Simulation summary

| formula | system | method | remark | result |
|---|---|---|---|---|
| SiH$_3$N(CH$_3$)$_2$* → SiH$_2$N(CH$_3$)$_2$* + H* on Si/Ti-terminated Ti$_5$Si$_3$(0001) | - | r²SCAN+rVV10//rev-vdW-DF2 | not checked against measurements; run without spin, with rev-vdW-DF2's change with spin added; the program warned about an electronic state | surface reaction energy ΔE, each adsorbate in its own cell -1.26 eV |
| monoclinic HfO$_2$($\bar{1}$11) with hydroxyl coverages of 2.3 OH/nm² (terminal) and 2.3 OH/nm² (bridging) | reaction O-H* + O-Sn(NMe2)3* → (O)2Sn(NMe2)2* + HNMe2 (later ligand exchange; following O-H* + Sn(NMe2)4 → O-Sn(NMe2)3* + HNMe2; the grafted Sn is bonded to two O of the surface), 1.31 nm² cell | HSE06-D3(BJ)//r²SCAN+rVV10 | not checked against measurements | reaction energy to separated products at the most favourable site found 1.70 eV; energy of reaction to the adsorbed products (desorption not included) 0.81 eV |
| silicon (100)-(2×1) with a single chlorine on each dimer atom | etch step Cl(g) → Cl (on the site's own Si), with the surface's P-Si and Si-Cl parted, and Si-Cl formed (the first reaction of Cl• near the Si-Si dimer bond of (*Si)2(*SiCl)SiCl; doped with P; P in place of a subsurface Si, two bonds from the site), 1.18 nm² cell | RPBE//r²SCAN+rVV10 | not checked against measurements; without the halogen atom's spin-orbit coupling | reaction energy ΔE$_r$ from the isolated reactants to the product -2.45 eV |
| reaction Ir(Cp)* + H* → Ir* + CpH* on Ir(100) | - | rev-vdW-DF2 | this method puts whole depositions too far uphill | surface reaction energy ΔE, each adsorbate in its own cell 0.55 eV |
| decomposition of adsorbed cyclic CCH$_2$CH$_2$CHCHCH$_2$CH$_2$CH into adsorbed cyclic CCH$_2$CHCHCHCH$_2$CH$_2$CH plus adsorbed H on θ-CuAl$_2$(101) with Al/Cu termination | - | RPBE//rev-vdW-DF2 | not checked against measurements | surface reaction energy ΔE, each adsorbate in its own cell 0.51 eV |
| surface reaction CH$_3$CHCH$_2$_ads → CH$_2$CHCH$_2$_ads + H_ads on single-crystal Pt(111) | - | optB88-vdW//rev-vdW-DF2 | not checked against measurements | surface reaction energy ΔE, each adsorbate in its own cell -0.04 eV |
| clean, fully strained Si$_{0.75}$Ge$_{0.25}$(001)-2×1, lattice-matched in plane to Si (strain −1.0%) | reaction Te (adatom) + Si (top layer) → Te (top layer) + Si (adatom) (an adatom's exchange into the top layer), 2.36 nm² cell | HSE06-D3(BJ)//r²SCAN+rVV10 | not checked against measurements; a bare dimer is flat rather than buckled in some state; one random arrangement of the alloy | reaction energy, E(products) − E(reactants) 0.86 eV |
| α-cristobalite SiO$_2$(101) slab with 4.9 single Si–OH groups per square nanometer of surface | reaction Zn-O-H* + LaCp3 → Zn-O-La(C5H5)2* + CpH (next cycle's ligand exchange; following O-H* + ZnMe2 → O-ZnMe* + CH4 and then O-ZnMe* + H2O → O-Zn(OH)* + CH4; the grafted Zn is bonded to one O and one OH of the surface), 1.63 nm² cell | RPBE//r²SCAN+rVV10 | not checked against measurements; other bonds change too | reaction energy with reactants and products at infinite separation -0.38 eV; energy change on going from infinitely separated reactants to surface-bound products, before any desorb -0.20 eV; desorption energy of the gaseous byproduct -0.18 eV |
| decomposition of adsorbed Mo(NH₃)(CO)₆ to adsorbed Mo(CO)₆ and NH₃ over the Mo/N-terminated (001) surface of β-Mo₂N | - | optB88-vdW//rev-vdW-DF2 | this method puts whole depositions too far uphill; the program warned about an electronic state | surface reaction energy ΔE, each adsorbate in its own cell -2.02 eV |
| the reaction ScCl3* → ScCl2* + Cl* on Sc/Si-terminated ScSi(010) (axes c < a < b) | - | rev-vdW-DF2 | this method puts whole depositions too far uphill | surface reaction energy ΔE, each adsorbate in its own cell 0.64 eV |
| reaction Al(N(CH3)2)(dmap)* → Al(N(CH3)2)* + dmap* on Al-terminated Ni2Al3(10-11) | dmap: 1-dimethylamino-2-propoxide | optB88-vdW//rev-vdW-DF2 | this method puts whole depositions too far uphill | surface reaction energy ΔE, each adsorbate in its own cell 0.23 eV |
| CH$_3$OH(a) → CH$_3$(a) + OH(a) on Rh(211) precovered with 9.4 × 10¹⁴ CO/cm² | 1.07 nm² cell | RPBE//rev-vdW-DF2 | not checked against measurements; the layer rearranges into a higher form than its reference, and a lower one may exist | surface reaction energy ΔE, each adsorbate in its own cell 0.77 eV |
| the reaction AlH(N(CH3)2)2* → Al(N(CH3)2)2* + H* on Al-terminated D023-ZrAl3(110) | - | rev-vdW-DF2 | this method puts whole depositions too far uphill | surface reaction energy ΔE, each adsorbate in its own cell 0.21 eV |
| loss of one H atom from adsorbed CH$_3$CH(CH$_2$)NCHCHNCH(CH$_3$)CH$_3$ to the surface, forming CH$_3$CH(CH$_3$)NCHCHNC(CH$_2$)CH$_3$* and H*, on Al-terminated NiAl(100) | - | RPBE//rev-vdW-DF2 | not checked against measurements | surface reaction energy ΔE, each adsorbate in its own cell 0.21 eV |
| clean (110) surface of W | reaction Et* + H* → C2H6 (ligand's removal by adsorbed hydrogen; following C2H6 → Et* + H*), 1.13 nm² cell | rev-vdW-DF2//r²SCAN+rVV10 | not checked against measurements | energy of reaction to the separated products 1.00 eV; energy of reaction to the adsorbed products (desorption not included) 0.77 eV; desorption energy E$_{des}$ (gaseous product) 0.24 eV |
| splitting of surface-bound CH$_3$CH$_2$OH into surface-bound CH$_3$CHOH and H on the molybdenum (110) surface already carrying 2.3 ethylcyclopentadienyl ligands per square nanometer | 1.75 nm² cell | rev-vdW-DF2 | not checked against measurements | surface reaction energy ΔE, each adsorbate in its own cell -0.57 eV |
| SiH$_2$Cl$_2$(ads) → SiH$_2$Cl(ads) + Cl(ads) over Si-precovered (14.4 per nm²) Ru/Si-terminated RuSi(110) of the CsCl type | 0.97 nm² cell | RPBE//rev-vdW-DF2 | not checked against measurements; the surface itself rearranges | surface reaction energy ΔE, each adsorbate in its own cell -0.43 eV |
| bare bixbyite In2O3(111) | ligand transfer O* + NbCl5 → O-NbCl4* + Cl*, which hands Cl to a top In atom (originally bonded to 5 O), 1.78 nm² cell | r²SCAN+rVV10 | not checked against measurements; a halogen has also taken the site of a surface O | reaction energy relative to the separated reactants, at the most favorable site found -3.50 eV |
| hydroxyl-terminated α-Al$_2$O$_3$(0001), 15.3 bridging OH per nm² | reaction O-H* + (O)2ZrCl2* → (O)3ZrCl* + HCl (later ligand exchange; following O-H* + ZrCl4 → O-ZrCl3* + HCl and then O-H* + O-ZrCl3* → (O)2ZrCl2* + HCl; the grafted Zr is bonded to two O and one OH of the surface), 1.37 nm² cell | r²SCAN+rVV10 | not checked against measurements; other bonds change too | energy of reaction to the separated products 1.59 eV |
| RuAl(110) with 1.0 F per nm² on its terrace | etch step *RuF4 + *F → RuF5(g) (the Ru is an adatom, and takes F from the terrace), 1.00 nm² cell | rev-vdW-DF2//r²SCAN+rVV10 | not checked against measurements; its electronic state is in doubt; r2SCAN+rVV10's magnetism here may be an artefact; the open-shell product is less sure | net reaction energy after product desorption 6.26 eV; desorption energy of the gaseous product from its lowest adsorbed form found 5.26 eV |
| amorphous Zr2Al2O7 | reaction Zr-O + H2 → Zr-H + H-O of one molecule with one Zr-O bond, at one 2.12 Å bond picked for a low transition state, with the attacked Zr bonded to 6 O, and the leaving O to 2 Al and 1 Zr at angles of 108° and 130° to the bond | r²SCAN+rVV10 | this method missed its lab check on reaction energies; a learned potential made the glass; other bonds change too; the search is unsure in glasses with a metal; the attacked bond doesn't fully break | ΔE$_{rxn}$ (vs. free molecule + empty glass, negative = favourable) 1.11 eV |
| amorphous phase of La$_2$Si$_2$O$_7$ | reaction Si-O + CH3OH → Si-OCH3 + H-O of one molecule with one Si-O bond, mean over 3 typical bonds | PBE0-D3(BJ) on r²SCAN+rVV10 geometries | the same calculation in r2SCAN+rVV10 missed its lab check on reaction energies; a learned potential made the glass; the search is unsure in glasses with a metal | ΔE$_{rxn}$ (vs. free molecule + empty glass, negative = favourable) 1.15 eV |
| PH$_3$* → PH$_2$* + H* on Co/Si-terminated CoSi$_2$(110) | - | optB88-vdW//rev-vdW-DF2 | not checked against measurements | surface reaction energy ΔE, each adsorbate in its own cell 0.00 eV |
| the reaction Al(CH3)ClI* → Al(CH3)I* + Cl* on Al/Cu-terminated η2-CuAl(001) (axes b < c < a) | - | r²SCAN+rVV10//rev-vdW-DF2 | this method puts whole depositions too far uphill | surface reaction energy ΔE, each adsorbate in its own cell 0.40 eV |
| amorphous GeSe | reaction Ge-Se + H2O → Ge-OH + H-Se of one molecule with one Ge-Se bond, lowest found in a search over such bonds | r²SCAN+rVV10 | this method missed its lab check on reaction energies; a learned potential made the glass | ΔE$_{rxn}$ (vs. free molecule + empty glass, negative = favourable) -0.11 eV |
| reaction CH3* → CH2* + H* on Si-terminated PtSi(011) (axes b < a < c) precovered with 3.8 CH3 per nm² | 1.58 nm² cell | r²SCAN+rVV10//rev-vdW-DF2 | not checked against measurements | surface reaction energy ΔE, each adsorbate in its own cell 0.67 eV |
| SiCl$_2$N(CH$_3$)$_2$_ad → N(CH$_3$)$_2$_ad + SiCl$_2$_ad on NiSi(010) (Ni/Si-term., b < a < c) | - | r²SCAN+rVV10//rev-vdW-DF2 | not checked against measurements | surface reaction energy ΔE, each adsorbate in its own cell -0.46 eV |
| reaction SiI$_3$* → SiI$_2$* + I* on Ni-terminated δ-Ni$_2$Si(100) (axes b < a < c) precovered with 13.4 Si per nm² | 1.05 nm² cell | r²SCAN+rVV10//rev-vdW-DF2 | not checked against measurements; the surface itself rearranges | surface reaction energy ΔE, each adsorbate in its own cell -0.67 eV |
| carbon-bridged OSG (SiCOH) with bridging CH$_2$:O = 1:3 (model Si$_{32}$C$_{16}$O$_{48}$H$_{32}$) | reaction Si-C + HBr → Si-Br + H-C of one molecule with one Si-C bond, lowest found in a search over such bonds | rev-vdW-DF2 on r²SCAN+rVV10 geometries | the same calculation in r2SCAN+rVV10 missed its lab check on reaction energies; the glass is a bond-switching model | ΔE$_{rxn}$ (vs. free molecule + empty glass, negative = favourable) -1.04 eV |
| the reaction SiHCl3* → SiHCl2* + Cl* on Si-terminated NiSi2(111) precovered with 1.7 PF3 per nm² | 1.15 nm² cell | RPBE//rev-vdW-DF2 | not checked against measurements; an adsorbed state may be short-lived | surface reaction energy ΔE, each adsorbate in its own cell -0.97 eV |
| amorphous phase of Hf$_2$Si$_2$O$_5$N$_2$ | reaction Si-O + HCl → Si-Cl + H-O of one molecule with one Si-O bond, at one 1.67 Å bond picked as typical, with the attacked Si bonded to 2 O and 2 N, and the leaving O to 2 Si at an angle of 129° to the bond | r²SCAN+rVV10 | this method missed its lab check on reaction energies; a learned potential made the glass; other bonds change too; the search is unsure in glasses with a metal | ΔE$_{rxn}$ (vs. free molecule + empty glass, negative = favourable) 0.81 eV |
| WOCl$_4$* + Si* → WOCl$_3$* + SiCl* on tetragonal WSi$_2$(112) (Si termination, precovered with 14.5 Si per nm²) | 1.24 nm² cell | optB88-vdW//rev-vdW-DF2 | this method puts whole depositions too far uphill; the surface itself rearranges; the layer rearranges into a lower form than its reference; the search may have missed a lower arrangement of the layer | surface reaction energy ΔE, each adsorbate in its own cell -1.04 eV |